Simulation summary

An In atom (neighbours O at 2.10, 2.11, 2.24 and 2.42 Å; nearest metal Zn at 2.99 Å; 2.18 Å from the defect) with the most spin in its sphere at an O vacancy (charge +1; the missing O was bonded to 2 In, 1 Ga and 1 Zn; nearest metals Zn at 2.2 Å, In at 2.2 Å, In at 2.4 Å, Ga at 2.8 Å and Zn at 3.2 Å) in amorphous InGaZnO4 was studied in DFT (r2SCAN) (remark: not checked against measurements; a learned potential made the glass; it may ionize in a larger cell; this method's Ga and In couplings were 30 to 70% too small in two measured radicals; the isotropic part lacks core polarization; this form is never the stable one in HSE06), where its A_iso(¹¹⁵In) equals 3232 MHz, its smallest-magnitude principal value of the ¹¹⁵In hyperfine tensor equals 3172 MHz, its second-strongest principal hyperfine coupling to the indium-115 nucleus equals 3176 MHz and its principal ¹¹⁵In hyperfine coupling constant of greatest magnitude equals 3349 MHz.